According to r2SCAN+rVV10, the lithium cadmium antimonide Li2CdSb [Fm-3m] has a modulus of elasticity in shear of 12 GPa and an E-modulus of 32 GPa.

At the DFT (r2SCAN) level, the zirconium arsenide Zr3As [P42/n] shows a modulus of elasticity in shear of 63 GPa and an E-modulus of 161 GPa.